Ni (Fm3̄m), atomic sulfur adsorbed on the (111) surface, step-bound S* with 1 Ni of the edge row in its first shell, 1 S* per 7.3 Å of close-packed B step (triangular microfacet), unreconstructed vicinal (332), 11.3 Å terraces by PBEsol => local magnetic moment on S 0.2 Bohr magnetons